Simulation summary

compound & space group & theory & remark & Pugh ratio (K/G) & vl [km/s] & transverse elastic wave velocity vt [km/s] & mean sound velocity vm [km/s] & T_Debye [K] & theoretical minimum κL [W/m-K] \\
\hline
monoclinic barium aluminum sulfide Ba2Al2S5 & C2/c & r2SCAN+rVV10 & - & 2.11 & 4.28 & 2.31 & 2.57 & 260 & 0.57 \\
orthorhombic intermetallic Y2Ag & Cmcm & r²SCAN & metallic, and in good metals electrons carry most of the heat & 1.88 & 4.04 & 2.25 & 2.51 & 249 & 0.53 \\
tetragonal calcium iridium gallium germanide Ca2Ir4Ga3Ge & P-4m2 & r²SCAN & metallic, and in good metals electrons carry most of the heat & 4.09 & 4.15 & 1.78 & 2.01 & 228 & 0.62 \\
gamma-CdH2O2 & - & r²SCAN & - & 3.05 & 4.33 & 2.07 & 2.33 & 322 & 1.0 \\